DFT-HSE06 gives Zr3W3Ir2 in Pmm2 (on the lattice of Zr3Nb3Ir2) a DOS within ~0.2 eV of EF of 0.552 states/eV per atom. BEEF-vdW gives SrWF6 in Fm-3m (relaxed from I4/m) (remark: doubtful: the average over energy may be far from the value at the Fermi level itself, and can even change the other way) a DOS within ~0.2 eV of EF of 1.984 states/eV per atom. DFT-HSE06 gives Ru2NiCu2Al5 in Cm a DOS within ~0.2 eV of EF of 0.308 states/eV per atom. rev-vdW-DF2 predicts that Ni3In2Se2 in R-3m has a DOS within ~0.2 eV of EF of 0.572 states/eV per atom. DFT-PBEsol predicts that Cs2NaVI6 in P-3m1 (+1.5% shear strain between [1-100] and [0001]) (remark: doubtful: the average over energy may be far from the value at the Fermi level itself, and can even change the other way) has a DOS within ~0.2 eV of EF of 0.704 states/eV per atom. HSE12s gives FeCo3Si2 in C2/m (external pressure of 2.5 GPa) a DOS within ~0.2 eV of EF of 0.093 states/eV per atom, a spin polarisation near the Fermi level of 88.42 % and a largest local magnetic moment (spin contribution) of 3.419 Bohr magnetons. DFT-PBEsol gives V4Mo3Fe in P4/mmm a DOS within ~0.2 eV of EF of 0.688 states/eV per atom, a spin polarisation near the Fermi level of 13.19 % and a largest local magnetic moment (spin contribution) of 1.097 Bohr magnetons. DFT-HSE06 gives Sr2PtCd3Ga4 in P-4m2 (in the unit cell of Sr2PtZn3Ga4) a DOS within ~0.2 eV of EF of 0.342 states/eV per atom. mBEEF predicts that Co2Ge3 in C2/c has a DOS within ~0.2 eV of EF of 0.402 states/eV per atom. v2-sregTM gives Sr2MgPd4Sb3 in P-4m2 (under biaxial strain of +1.2% in the (100) plane) a DOS within ~0.2 eV of EF of 0.426 states/eV per atom. TM predicts that V2ReAl in P42/mmc has a DOS within ~0.2 eV of EF of 0.521 states/eV per atom. DFT-PBEsol gives Ti6Ge2Si in P-62m a DOS within ~0.2 eV of EF of 0.547 states/eV per atom, a G_Hill of 82.21 GPa, a Young's modulus (Voigt–Reuss–Hill average) of 207.3 GPa, an elastic stiffness constant C11 of 263.8 GPa, an elastic stiffness constant C12 of 90.71 GPa and an elastic stiffness constant C13 of 102.4 GPa.